{"formula": "amorphous Ga34In34Sn32 oxide", "xc": "r²SCAN", "remark": "a learned potential made the glass", "static dielectric constant": 15.233}
{"formula": "amorphous As29Ge28S30Se13", "xc": "r2SCAN with HSE06's shift", "remark": "a learned potential made the glass; this method failed a lab check: Tauc gap, between like materials", "calculated Tauc gap [eV]": 1.300}